- triclinic Cu8Te6F9 in P1, ISPIN = 1: r²SCAN+rVV10 theoretical density 5.78 g/cc, atomization energy per atom 3.54 eV per atom, total DOS at the Fermi energy 0.107 per eV per atom